{"compound": "WMo6C7", "space_group": "Cm, monoclinic", "system": "(100) in-plane biaxial strain of -2%", "method": "PET-OMat-S (machine-learned potential)", "cell volume per atom [Å³/atom]": 10.1}
{"compound": "Cd5S4Se", "space_group": "R3m, rhombohedral", "method": "PET-OMAD-S (machine-learned potential)", "E_form [eV per atom]": -0.62}
{"compound": "HfCrCN", "space_group": "P3m1, trigonal", "system": "at the lattice parameters of HfMoCN", "method": "PW91", "remark": "doubtful", "average DOS within approximately ±0.2 eV of the Fermi level [states/eV per atom]": 0.491, "mean Fermi speed [10⁵ m/s]": 2.781}
{"compound": "MnNiP", "space_group": "Pnma", "method": "DFT (LDA)", "cell volume per atom [Å³/atom]": 10.5}